First-principles data

3R-Lu2CCl2 by r2SCAN+rVV10 => calculated difference between the minimum direct gap and the fundamental band gap of the freestanding monolayer 0.14 eV, isolated-layer ionization energy IE (work function if metallic) 5.85 eV, ΔE_vac across an isolated layer 0.00 eV, calculated band gap increase from bulk to freestanding monolayer 0.03 eV, net sheet magnetisation of a free-standing layer 0 μB per nm²